{"formula": "clean (0001) surface of ruthenium", "case": "reaction HfCp(NMe2)3 → C11H22HfN3* + H* (by C-H scission; HfCp(NMe2)3 = (cyclopentadienyl)tris(dimethylamido)hafnium) at a full inhibitor layer of hexafluoroacetylacetone (enol) (bound by Hhfac → C5HO2F6* + ½ H2; 2.5 per nm²), less one molecule per cell,, 1.57 nm² cell", "xc": "r²SCAN+rVV10", "Bader charge of the reacting Ru atom at the transition state [e]": 0.06, "Bader charge of the reacting C atom at the transition state [e]": 0.47, "Bader charge of the reacting H atom at the transition state [e]": -0.14}